formula, space group, case, method, remark, γ_surf [J/m^2]
Pd21Ge8, "I41/a, #88", (101)-oriented surface, r2SCAN+rVV10, -, 1.73
MoBe, "Cmcm, #63", (111)-oriented surface, r²SCAN, -, 3.30
BaZnBiAs, "I4/mmm, #139", (103)-oriented surface, r2SCAN+rVV10, -, 0.63
Zr3PdC, "Cmcm, #63", "(010)-oriented surface, alternative termination", r²SCAN, -, 1.84
Pt2In3, "P-3m1, #164", (01-11)-oriented surface, r2SCAN+rVV10, -, 1.11
ordered Mg0.5Cd0.5Te0.5S0.5, "R3m, #160", (11-20)-oriented surface, r2SCAN+rVV10, -, 0.37
Zn3Al2Se6, R3, (01-12) surface, r²SCAN, perhaps lowered by a distortion, 0.56
Ti4MoRe5, "P4/mmm, #123", (112)-oriented surface, r²SCAN, -, 3.32
K3EuV2O8, "P21/m, #11", (111)-oriented surface, r²SCAN, -, 0.49
half-Heusler TiNiSb, -, "(111)-oriented surface, spin-paired calculation", GGA-PBEsol, -, 1.32
Rh5Pt2, "C2/m, #12", (001)-oriented surface, r²SCAN, -, 2.57
Sr2La2O5, "Cmcm, #63", (132)-oriented surface, r²SCAN, -, 0.81
La2Pt4Al3, "Cmce, #64", (010)-oriented surface, r²SCAN, -, 1.19
Pt8Si2B, "C2/m, #12", (101)-oriented surface, r²SCAN, -, 1.70
manganese mononitride (MnN), "F-43m, #216", (110)-oriented surface, r²SCAN, -, 1.41
Sc2V3Si4, P21/c, (100) surface, r²SCAN, -, 1.88
Ti3InN, "Pm-3m, #221", (310)-oriented surface, GGA-PBEsol, -, 2.17
CuGa3As2Te2, P-4m2, (100) surface, r²SCAN, may be polar, 0.57
orthorhombic molybdenum(VI) fluoride, -, (120)-oriented surface, r2SCAN+rVV10, -, 0.14
RbCu3O2, "P-3m1, #164", (0001)-oriented surface, r²SCAN, may be polar, 0.64
titanium carbosilicide (Ti3SiC2), "P63/mmc, #194", (10-11)-oriented surface, r²SCAN, -, 2.32
BGGSe (BaGa2GeSe6), "P1, #1", (1-20)-oriented surface, r²SCAN, -, 0.44
Zr2CuSi4, "Cmcm, #63", (021)-oriented surface, r²SCAN, -, 1.82
Li3Pb, "Fm-3m, #225", (110)-oriented surface, r²SCAN, -, 0.64
PdGeS, "Pca21, #29", (010)-oriented surface, r²SCAN, -, 0.63
NiTeO4, "P21/c, #14", (11-1)-oriented surface, r2SCAN+U, -, 1.07
Th3Si2, P4/mbm, (110) surface, r²SCAN, -, 1.54
calcium metagermanate perovskite, "Pnma, #62", (001)-oriented surface, r²SCAN, -, 1.33
ordered Cd0.5Zn0.5Te0.5S0.5, "R3m, #160", (01-18)-oriented surface, r²SCAN, -, 0.38
BeGa2Te4, "I-4, #82", (101)-oriented surface, r²SCAN, may be polar, 0.39
YSbTe, "Pnma, #62", (102)-oriented surface, r²SCAN, may be polar, 0.57
YRu3B2, P6/mmm, (21-31) surface, GGA-PBEsol, -, 2.56